First-principles data

When TiNb2CN2 (P-3m1, trigonal) is calculated with linear response in r2SCAN, the electron-phonon coupling λ is 1.58.

We ran r²SCAN on LiLuOF2 (Cmcm) and found that its density is 6.97 g/cm³ and its cohesive energy is 5.79 eV/atom.

When HgTaS2 (P63/mmc) is calculated with r2SCAN+rVV10, the least plasma energy over polarisations is 1.72 eV, the share of sunlight that a flat surface absorbs is 59 %, the plasmonic quality −ε1/ε2 at 633 nm is 0.00, the reflectance at 633 nm is 26 %, the transmittance of daylight through a film 10 nm thick is 64 % and the contrast of the reflectance between polarisations at 633 nm is 15 points.

We ran HSE on Pb2(CO3)F2 (Cm, monoclinic) and found that its calculated least direct gap is 4.14 eV.